Calculated properties

| Crystal | Method | Remark | Reaction energy (each species adsorbed separately) [eV] |
|---|---|---|---|
| CH3C(O)NCH2* + O* -> CH3C(O)NCH* + OH* on Ru (10-15) | r2SCAN+rVV10//rev-vdW-DF2 | not checked against measurements | 0.40 |